Calculated properties

Formula	Case	Functional	Remark	Result
gaseous SnCl3	name: tin trichloride	binary-encounter-Bethe (BEB) theory on Hartree-Fock orbitals with an ωB97M-V threshold	-	peak electron-impact total ionization cross section (TICS) 12.5 Å²
(100) HfF4	reaction Hf* + F* + Sn(acac)2(g) → Hf(acac)* + SnF(acac)(g) at a top Hf atom (originally bonded to 6 F), periodic surface cell, 1.52 nm² in area	r²SCAN+rVV10	not checked against measurements	energy of reaction for ligand uptake -1.48 eV
dehydrated a-SiO2 surface carrying free OH groups (1.4 per nm²) alongside strained, exposed Si atoms	Cl atom (bonded to Si of the surface) of reacted SiCl4 (split into Cl3Si (on O) and Cl (on Si)), at a coverage of 0.69/nm²	HSE06 ΔSCF on r²SCAN+rVV10 geometries	not checked against measurements; one small patch, and a learned potential made the glass; the surface is metastable, as it has a lower form; other products may be lower	Cl 2p3/2 CLS vs. Si-bonded Cl in gas-phase SiCl4 -0.73 eV
clean Si(001)-2×1 with a single As atom immediately beneath the site	reaction Si2H6(g) → Si2H5* + H* (dissociative adsorption) at the two atoms of one dimer (bare Si and bare Si), slab model with a 2.36 nm² lateral cell	rev-vdW-DF2//r²SCAN+rVV10	r2SCAN+rVV10 missed its lab check on barriers; a lower path may exist	Ea from the adsorbed state 0.53 eV; saddle-point energy relative to the separated reactants -0.04 eV; ΔE‡_rev 2.08 eV; overall barrier height, largest energy difference between any state and a later, higher one 0.53 eV
Hf0.5Zr0.5O2 (polar orthorhombic Pca2₁) doped with Ga on 6.25% of the cation sublattice and charge-balanced by vacancies on 1.56% of O sites	(001) layer under equibiaxial strain of 0%, one Hf15Zr15Ga2O63 special quasi-random cell, domain-wall-free switching with interchange of spacer and polar sublayers	r²SCAN+rVV10	-	mean anion–cation relative displacement 0.488 angstrom; mean effective charge of an anion over its switching displacement -1.96 e
amorphous Si3N4 surface with 4.3 NH2 nm⁻² and 4.3 NH nm⁻²	Mo(CO)6 adsorbed on a full inhibitor layer of hexafluoroacetylacetone (enol) (bound by Hhfac + NH2* → C5HO2F6* + NH3; 1.7 per nm²), less one molecule per cell,, 1.16 nm² of surface per supercell	transition-state theory on optB88-vdW//r²SCAN+rVV10	not checked against measurements; one patch of a glass that a learned potential made; the slab has a lower form; with estimated vibrations	Arrhenius activation energy of molecular desorption at 250 °C 0.78 eV; log10 k_des (k_des in s⁻¹) for desorption of the intact molecule at 150 °C 7.2; log10 k_des (k_des in s⁻¹) for desorption of the intact molecule at 250 °C 8.9; log10 k_des (k_des in s⁻¹) for desorption of the intact molecule at 350 °C 10.1
surface reaction MoO2Cl2(ads) + Si(ads) → MoO2Cl(ads) + SiCl(ads) on Mo(111)	-	harmonic transition-state theory on rev-vdW-DF2	this method missed its lab check on barriers	log10 of the forward rate constant in site⁻¹ s⁻¹ at 200 °C and unit coverages 6.9; log10 of the forward rate constant in site⁻¹ s⁻¹ at 300 °C and unit coverages 8.2; log10 of the forward rate constant in site⁻¹ s⁻¹ at 400 °C and unit coverages 9.2
InGaZnO4 in a low-density amorphous state at 5.24 g/cm³	O atom (bonded to 3 In at 2.05 to 2.12 Å), non-defective cell, melt-quench realization 5	HSE06 on r²SCAN geometries	such values missed their lab check; a learned potential made the glass	¹⁷O quadrupolar coupling constant C_Q 2.88 MHz
O at the Σ7 (321)[-111] symmetric tilt grain boundary in fcc Rh	substituting on the most open Rh site, one solute atom per 0.81 nm²	DFT (r2SCAN)	this method missed its lab check	solute trapping energy relative to an interstitial site in bulk Rh, negative if trapped -0.82 eV
reaction Ti(CH3CH(CH3)OH)(CH3CH(CH3)O)3(NH2)* → Ti(CH3CH(CH3)O)3(NH2)* + CH3CH(CH3)OH* on N/Ti-terminated TiN(100)	-	optB88-vdW//rev-vdW-DF2	this method puts whole depositions too far uphill	reaction energy E_rxn, non-interacting separate adsorbates -0.26 eV
a-WO3 surface (4.1 OH nm⁻²) representing the native oxide of tungsten	reaction H2 → H* + H*, lateral cell area 1.46 nm², under 10 Pa of gas	transition-state theory on HSE06-D3(BJ)//r²SCAN+rVV10	r2SCAN+rVV10 missed its lab check on barriers; one patch of a glass that a learned potential made; the product can fall back, so it assumes a further step that takes 1 s; with estimated vibrations	base-10 logarithm of the per-site net rate in s⁻¹ at 150 °C, assuming no competing reactions -21.8; base-10 logarithm of the per-site net rate in s⁻¹ at 250 °C, assuming no competing reactions -19.6; base-10 logarithm of the per-site net rate in s⁻¹ at 350 °C, assuming no competing reactions -18.1; base-10 logarithm of the per-site net rate in s⁻¹ at 450 °C, assuming no competing reactions -17.0
CH3N(CH3)CH2CHN(CH3)CH3 adsorbed on the Ni (111) facet	-	rev-vdW-DF2	-	Bader charge on the adsorbate (net) -0.08 e; adsorbate-induced work function change, one adsorbate per 0.85 nm² -1.99 eV; highest adsorbate normal-mode frequency (harmonic approximation) 3020 cm-1
boron interstitial solute in the (112)[1-10] symmetric tilt grain boundary of MoSi2 with the C11b structure	lowest-energy interstitial site, one solute atom per 0.82 nm²	DFT (r2SCAN)	not checked against measurements	segregation energy relative to an interstitial site in bulk MoSi2 (negative = favourable) -1.72 eV
clean Si0.75Ge0.25(001)-(2×1) strained to Si (−1.0%)	reaction SiH2Cl2(g) → SiHCl2* + H* (dissociative adsorption) at the two atoms of one dimer (bare Ge and bare Ge), slab model with a 2.36 nm² lateral cell	r²SCAN+rVV10	this method missed its lab check on barriers; one random arrangement of the alloy	Ea from the adsorbed state 0.59 eV; saddle-point energy relative to the separated reactants 0.12 eV; ΔE‡_rev 1.92 eV; overall barrier height, largest energy difference between any state and a later, higher one 0.59 eV
bare W(110) versus methylated amorphous SiO2 (a model of SiOCH), with 2.8 Si-CH3 and 1.4 OH per nm²	initial uptake of tetrakis(dimethylamido)hafnium after the inhibitor trimethoxy(propyl)silane (100 Pa; a layer with a one-molecule gap in each cell wherever it stays), precursor supplied at 10 Pa	transition-state theory on r²SCAN+rVV10 (no better than guessing on published processes)	this method missed its lab check on sticking probabilities; first steps on ideal surfaces, not a film's selectivity; one patch of a glass that a learned potential made; the slab may have a lower form; this approach missed its lab check on selectivity	lg of the substrate-to-substrate uptake rate ratio, W(110) divided by SiOCH, T = 150 °C 0.0
Si(110) surface with its remaining dangling bonds terminated by H	reaction Ge2H6(g) → Ge2H5* + H* (dissociative adsorption) at two bonded surface atoms (bare Si and bare Si), slab model with a 1.25 nm² lateral cell	HSE06-D3(BJ)//r²SCAN+rVV10	not checked against measurements	energy of adsorption before reaction, with negative values for bound states -0.69 eV; E_rxn at the most stable site found (product vs. separated reactants) -2.78 eV
amorphous Al2O3 with 7.2 F atoms/nm²	surface Al atom (bonded to 6 O; 5.5 Å below the adsorbate-free surface's top heavy atom) beside reacted XeF2 (split into Xe (with no bond to the surface) and 2 × F (on Al)), at a coverage of 0.90/nm²	r²SCAN ΔSCF on r²SCAN+rVV10 geometries	its lab check passed, but had no case like this; one small patch, and a learned potential made the glass; the surface is metastable, as it has a lower form; other products may be lower	XPS chemical shift of Al 2p3/2 from the substrate component -0.29 eV; initial-state contribution to the substrate-referenced aluminum 2p3/2 binding-energy shift -0.14 eV; final-state (screening) contribution to the Al 2p3/2 binding energy shift from the substrate line -0.15 eV
an isolated pair of neutral F and V atoms	lowest electronic state found, the interaction energy over the bare nuclei's repulsion	scalar-relativistic r²SCAN	not checked against measurements; r2SCAN's free V atom has a configuration that isn't the lowest in CCSD(T)	V(r)/[Z₁Z₂e²/(4πε₀r)] at a separation of 0.7 Å 0.0315; V(r)/[Z₁Z₂e²/(4πε₀r)] at a separation of 0.8 Å 0.0209; V(r)/[Z₁Z₂e²/(4πε₀r)] at a separation of 0.9 Å 0.0140; V(r)/[Z₁Z₂e²/(4πε₀r)] at a separation of 1 Å 0.00907; V(r)/[Z₁Z₂e²/(4πε₀r)] at a separation of 1.1 Å 0.00532; V(r)/[Z₁Z₂e²/(4πε₀r)] at a separation of 1.2 Å 0.00251
reaction Ru(EtCp)(dmpd)* + H* → Ru(EtCp)* + Hdmpd* on Ru(0001) precovered with 10.1 H per nm²	1.59 nm² cell, Hdmpd: 2,4-dimethyl-1,3-pentadiene, dmpd: 2,4-dimethylpentadienyl	harmonic transition-state theory on rev-vdW-DF2	this method missed its lab check on clean surfaces' barriers; the barrier may be too high, as the path starts above the reactants' lowest state; the search may have missed a lower arrangement of the layer; the path may rise further; only an estimate, as no saddle converged; may be too fast, as any rise to the separated fragments isn't counted	log10 of the forward rate constant in site⁻¹ s⁻¹ at 200 °C and unit coverages -0.4; log10 of the forward rate constant in site⁻¹ s⁻¹ at 300 °C and unit coverages 2.1; log10 of the forward rate constant in site⁻¹ s⁻¹ at 400 °C and unit coverages 3.8
I2 adsorbate on Si-terminated RhSi(011) with the MnP structure (lattice axes b < a < c)	-	optB88-vdW//rev-vdW-DF2	the same calculation in rev-vdW-DF2 missed its lab check; some starts fell apart, so it may be short-lived	surface binding energy of the adsorbate, Eb (negative if bound) -1.20 eV; energy of formation from HI(g) and H2(g) -1.25 eV
Si-terminated bare CoSi2(111) surface (outermost trilayer Si-Co-Si)	surface Si atom (bonded to 3 Co and 3 Si, and to O of the adsorbate; 0.1 Å below the adsorbate-free surface's top heavy atom) beside intact adsorbed HCOOH, at a coverage of 0.91/nm²	r²SCAN on r²SCAN+rVV10 geometries	at best metastable, as a reacted form is lower	initial-state Bader charge of Si (no core hole) 0.93 e; final-state Bader charge of Si, including the core-hole charge 0.11 e
gas-phase reaction ScCp3 + H2O → ScCp2(OH) + CpH	-	transition-state theory on r²SCAN-D4//PBE0-D3(BJ)	not checked against measurements; the reactants first form a complex; the barrier from the reactants' complex may be much higher	log10(k′/s⁻¹), with k′ the pseudo-first-order rate constant at 100 Pa co-reactant and 200 °C 6.5; log10(k′/s⁻¹), with k′ the pseudo-first-order rate constant at 100 Pa co-reactant and 300 °C 5.8; log10(k′/s⁻¹), with k′ the pseudo-first-order rate constant at 100 Pa co-reactant and 400 °C 5.4
orthorhombic Ta3N5	substitutional Zn on the Ta site, 8f Wyckoff site, 6 N neighbours, mean distance 2.09 Å	hybrid DFT (HSE06)	-	zero-phonon transition energy for hole capture by the q = 0 defect 1.15 eV; lattice reorganization energy λ (h⁺ capture, initial q = 0) 0.89 eV; avg. phonon energy (h⁺ capture at q = 0) 97 meV; ΔEb (classical, nonradiative hole capture, q = 0) 0.02 eV
Rh(C2H4)(CO)2(a) → Rh(CO)2(a) + C2H4(a), RhAl(110), Al/Rh termination	-	harmonic transition-state theory on rev-vdW-DF2	this method missed its lab check on barriers	log10 of the forward rate constant in s⁻¹ at 200 °C 7.5; log10 of the forward rate constant in s⁻¹ at 300 °C 8.7; log10 of the forward rate constant in s⁻¹ at 400 °C 9.5; 300 °C reverse rate constant per site at unit coverages, log10(k/s⁻¹) 6.8